Calculated properties

1. SnNb₂Se₆ in C2/m: HSE12s+SOC calculated energy band gap 0.00 eV
2. KCsH₂Cl₄ in I422: TPSSh calculated energy band gap 6.48 eV
3. ordered W₀.₂₅Mo₀.₇₅Se₂ in P6̄m2: LAK calculated energy band gap 1.02 eV
4. TaScN₂O in P4mm: DFT (PBEsol) calculated energy band gap 1.24 eV
5. Al₂PbS₄ in I422: hybrid DFT (HSE06) calculated energy band gap 3.05 eV
6. InGa₅P₄Sb₂ in Pmm2: hybrid DFT (HSE06) calculated energy band gap 1.02 eV
7. ZrHf₄S₈Te₂ in C2/m, P = 1.5 GPa: vdW-DF calculated energy band gap 0.00 eV
8. C18H4F4N4Se4 in P-1, on the lattice of C18H4F4N4S4: HSE06+D3 calculated energy band gap 1.99 eV
9. ordered GaTe₀.₂₅Se₀.₇₅ in Cm, +2.4% [010] uniaxial strain: PBEsol0 calculated energy band gap 1.89 eV
10. Ti5Al11 in P4mm: HSEsol calculated energy band gap 0.00 eV
11. ordered Cd₀.₂₅Hg₀.₇₅S in R3m, -2.4% [112̄0] uniaxial strain: hybrid DFT (HSE06) calculated energy band gap 0.66 eV
12. chlorine (Cl) in Cmce: evGW0@PBEsol calculated energy band gap 4.89 eV
13. C₁₆H₈F₆O₆S₂ in P1̄: DD-r²SCANH calculated energy band gap 4.21 eV
14. inverse Heusler AlCoMn₂, under +1.8% shear between [110] and [001]: hybrid DFT (HSE06) (remark: doubtful) calculated energy band gap 0.00 eV
15. Mg₂NbZr₃C₂ in P3̄m1, ordered P3m1 structure with 0% unlike-atom pairs: DFT (PBEsol) calculated energy band gap 0.00 eV
16. C₉H₈BrNO₂ in P1̄, P = 6 GPa: DFT (PBEsol) calculated energy band gap 1.44 eV